Computed values

| Formula | Space group | Case | Theory | Result |
|---|---|---|---|---|
| AlCo<sub>2</sub>Pt | Pmmm | (110) surface, 8.5 Å slab | DFT (PBEsol) | mean NN distance 2.487 Å; slab thickness between the outermost nuclei 6.833 Å; min. internuclear distance 2.417 Å |
| MoNbSe<sub>4</sub> | Pmma | 2D form, 1-layer | PBE+D3(BJ) | formation energy -0.63 eV/atom |